Calculations on an O atom (bonded to 1 In and 3 Zn; 3.12 Å from the defect) at an O vacancy (charge 0; the missing O was bonded to 4 Zn; nearest metals Zn at 1.7 Å, Zn at 1.8 Å, Zn at 2.0 Å, Zn at 2.1 Å and Zn at 2.8 Å) in a-InGaZnO (In:Ga:Zn = 1:1:4) with LAK on r2SCAN geometries (remark: such values missed their lab check; a learned potential made the glass) yield a nuclear quadrupole coupling constant C_Q of ¹⁷O of -2.76 MHz.
Calculations on the reaction HF(g) → F(surface) + 1/2 H2(g) on initially clean Mo(100) after adsorption of 30.3 F atoms per nm² (0.79 nm² surface cell) with r2SCAN+rVV10 (remark: this method missed its lab check; a rebuilt layer, which a real surface needn't reach; its electronic state is in doubt; r2SCAN+rVV10's magnetism here may be an artefact) yield a cumulative average reaction energy up to this coverage, starting from zero of -0.95 eV.
With r2SCAN meta-GGA, we obtain for Y on Si's site in diamond cubic Si (space group Fd-3m) (net spin 0 μB at charge +1 and 1 μB at charge 0) (remark: such barriers missed their lab check, and real ones can be far lower) a classical barrier for hole capture at charge state 0 (configuration-coordinate diagram) of 0.01 eV.
With HSE06 hybrid DFT, we obtain for interstitial chlorine in amorphous indium gallium oxide (In:Ga = 1:5) (at a site where it rests at charge -1 as a chloride ion, with Cl bonded to Ga at 2.43 Å, Fermi level at the conduction band minimum, against ½Cl2) (remark: a learned potential made the glass; not checked against measurements; one site in one model) an E_f (q = -1) of -1.44 eV.
Calculations on the reaction AlH2(Cp)* → AlH2* + (Cp)* on Al/Ir-terminated IrAl(110) with rev-vdW-DF2 (remark: this method missed its lab check; the barrier may be far too high, as the path may not begin at the reactant's lowest pose) yield a TS energy vs. gas-phase reactant of -2.44 eV.
With r2SCAN+rVV10, we obtain for a free-standing (10-10) film of 12 cation layers cut from α (corundum, R-3c) Al2O3 (indexed on a 4.8 × 4.8 × 13.0 Å cell, bare) (remark: this method missed its lab check) a Δd_1,2/d_bulk (cation layers counted from the surface, average of both surfaces) of 0.2 %, a Δd_2,3/d_bulk (cation layers counted from the surface, average of both surfaces) of 7.1 %, a Δd_3,4/d_bulk (cation layers counted from the surface, average of both surfaces) of -3.4 %, a Δd_4,5/d_bulk (cation layers counted from the surface, average of both surfaces) of 2.4 %, a Δd_5,6/d_bulk (cation layers counted from the surface, average of both surfaces) of -1.2 % and a Δd_6,7/d_bulk (cation layers counted from the surface, average of both surfaces) of 0.9 %.
With r2SCAN+rVV10, we obtain for a C atom (in C9H21O3Ti; bonded to H, O and 2 C; one of 3 alike) of the adsorbed product of the step O-H* + Ti(OiPr)4 → O-Ti(OiPr)3* + iPrOH on hydroxylated (001) surface of anatase TiO2 with 4.7 terminal OH groups per nm² (areal coverage of 0.78 per square nanometer) (remark: the real surface's full reconstruction is left out; the product may have lower forms) a bond distance R(C–H) of 1.10 angstrom, a bond distance R(C–O) of 1.44 angstrom, a bonded C–C distance of 1.52 angstrom and a z − z(top heavy atom of the adsorbate-free surface) of 1.8 angstrom.
With optB88-vdW//rev-vdW-DF2, we obtain for the C2H4 adsorbate on Ir(211) (remark: the same calculation in rev-vdW-DF2 missed its lab check) an adsorption energy, with more negative values meaning stronger binding of -1.94 eV and an energy of formation from CH4(g) and H2(g) of 0.37 eV.
With RPBE//r2SCAN+rVV10, we obtain for the reaction Mg(C5H5)2(g) + NH2* → NH(MgC5H5)* + C5H6(g) (exchange with a surface group; the two bonds swap partners) at a surface Ga atom on otherwise H-covered GaN(0001) (H on three top atoms in four, a neighbouring Ga bears H, 1.05 nm² cell) (remark: not checked against measurements; the surface rearranged as it relaxed) an activation energy referenced to an intermediate of 1.76 eV, a transition-state energy relative to the separated reactants of 1.70 eV and a backward barrier from an intermediate of 0.86 eV.
With r2SCAN+rVV10, we obtain for Pt(MeCp)Me3 adsorbed on bare θ-TaN(0001), ending in Ta (coverage 1.12 per nm², intact) (remark: partly dissociated, with a bond stretched by over 18%; the surface is metastable, as it has a lower form; at best metastable, as a reacted form is lower in r2SCAN+rVV10) an adsorbate net charge from Bader analysis of -1.71 e and a change in surface work function due to the adsorbate of -1.49 eV.
Calculations on the gas-phase dissociative electron attachment e⁻ + GeCl2 → GeCl + Cl⁻ with PBE0-D3(BJ)//ωB97X-D3(BJ) (remark: not checked against measurements) yield a 0 K thermochemical threshold energy of 0.55 eV.
With PW6B95-D3(BJ)//ωB97X-D3(BJ), we obtain for the gas-phase abstraction reaction of HfF4 with SiH3 to give HfF3 and SiH3F (remark: the same calculation in ωB97M-V missed its lab check on activation energies; the saddle lies below the separated products; strong spin-orbit coupling is left out) an activation enthalpy ΔH‡ at 298 K for the doublet pathway from isolated reactants of 31.5 kJ mol⁻¹.
With r2SCAN-D4/SMD//B3LYP-D4, we obtain for the aqueous cleavage of the Zn-O bond of Zn(OH)(H2O)2-OGa(OH)2(H2O) (a cluster model of an oxide of In, Ga, Zn or Sn, such as IGZO or ITO) by water (hydrolysis in pure H₂O, 3 explicit waters in addition to the reactants) (remark: this method missed its lab check; the metal has fewer neighbors than in many solids, so may react far more easily than its film; the metal may hold too few waters; ωB97M-V's barriers on metals are below measured ones; forms with a further bridge, which can be much lower, were left out) an overall free-energy barrier ΔG‡ (25 °C, largest climb from the reactants or any earlier minimum) of 32.6 kJ mol⁻¹ and a log10 of the Eyring rate constant per bond (s⁻¹) in pure water at 25 °C of 7.1.
With CCSD(T)//ωB97X-D3(BJ), we obtain for the loss of H⁻ from MoH2Cl2 on gas-phase electron attachment to leave neutral MoHCl2 (remark: not checked against measurements) a 0 K thermochemical threshold energy of 1.77 eV.
With r2SCAN meta-GGA, we obtain for a-In-Ga-Zn-O (In:Ga:Zn = 2:1:1) containing an H_i defect (+1 charge state, OH with O bonded to In×2 (2.12/2.12 Å), d(H···O) = 2.12 Å to the next O) (remark: a learned potential made the glass; this method's wavenumbers just missed their lab check) an O-H stretching frequency in the harmonic approximation of 3727 cm^-1, an interatomic distance of the O–H bond of 0.966 angstrom and a QB(H) of 0.57 e.
Calculations on a reaction intermediate (MoO2Cl2 + NH3 → Mo(NH2O)(OH)Cl2, addition, gas phase) (singlet, whose only reacting bonds are the old H-N and the new N-O) with r2SCAN-D4//ωB97X-D3(BJ) (remark: not checked against measurements) yield a relative enthalpy at 298 K (vs. separated reactants) of 301.4 kJ mol⁻¹.